DFT results

At the r2SCAN meta-GGA level, monoclinic PaVO5 (C2/c) shows an EFG V_zz (Pa) of -13.9 ×10²¹ V/m², a η of the EFG at Pa of 0.82, an EFG V_zz (V) of -1.53 ×10²¹ V/m², a η of the EFG at V of 0.09, a V quadrupolar coupling magnitude of 1.92 MHz and a highest pure quadrupole resonance frequency of vanadium of 0.411 MHz.
At the r2SCAN meta-GGA level, pyrite-type SiAs2 (Pa-3) shows an EFG V_zz (Si) of -0.10 ×10²¹ V/m², a η of the EFG at Si of 0.00, an EFG V_zz (As) of 11.9 ×10²¹ V/m², a η of the EFG at As of 0.00, an As quadrupolar coupling magnitude of 89.5 MHz and a highest pure quadrupole resonance frequency of arsenic of 44.7 MHz.
According to r2SCAN meta-GGA, tetragonal V2MnB2 (P4/mbm) has an EFG V_zz (V) of -1.05 ×10²¹ V/m², a η of the EFG at V of 0.41, a V quadrupolar coupling magnitude of 1.32 MHz, a highest pure quadrupole resonance frequency of vanadium of 0.278 MHz, an EFG V_zz (Mn) of 2.88 ×10²¹ V/m² and a η of the EFG at Mn of 0.00.
According to r2SCAN meta-GGA, rhombohedral Zr3Fe5Co3Al (R3m) has an EFG V_zz (Co) of -4.80 ×10²¹ V/m², a η of the EFG at Co of 1, a Co quadrupolar coupling magnitude of 48.8 MHz, a highest pure quadrupole resonance frequency of cobalt of 9.33 MHz and an EFG V_zz (Al) of -0.04 ×10²¹ V/m².